DFT (LDA) run on CdAlPS [#160] (remark: without LO-TO splitting) finished: top zone-centre optical mode = 431 1/cm
DFT-PBEsol run on ordered In0.25Al0.75P [#115], pressure: 0.5 GPa (remark: without LO-TO splitting) finished: top zone-centre optical mode = 453 1/cm